* Pt₂Se₂ClF₃ [P1]: r²SCAN+rVV10 volume per atom 18 Å^3/atom